According to DFT-HSE06, a complex of C on the As site and a Ga-on-As antisite defect in zinc-blende gallium arsenide (charge 0, spin 1/2, about Cs symmetry, nucleus: As with 4 Ga at 2.45 to 2.47 Å, 4.02 Å from the atom with the most spin, mean of 2 alike) (remark: probably depends on the cell's size; the isotropic part lacks core polarization; in a test radical the isotropic part was over 25% off the all-electron value) has a Fermi contact hyperfine constant of ⁷⁵As of 32.1 MHz and a b(⁷⁵As) (anisotropic hf term, A∥ = a + 2b) of 24.0 MHz.